Calculated properties

dehydrated amorphous SiO2 surface exposing strained silicon atoms and bearing 1.4 free OH groups per square nanometer, C atom (in C2F3O2; bonded to 3 F and C) of reacted CF3COOH (split into C2F3O2 (on Si) and H (on O)), adsorbed at an areal density of 0.69/nm² by PBEsol ΔSCF on r2SCAN+rVV10 geometries (remark: not checked against measurements; one small patch, and a learned potential made the glass; the surface is metastable, as it has a lower form; other products may be lower) → C 1s core-electron binding energy shift (ΔCEBE) relative to C bound to 3 F and C in an isolated CF3COOH molecule -0.55 eV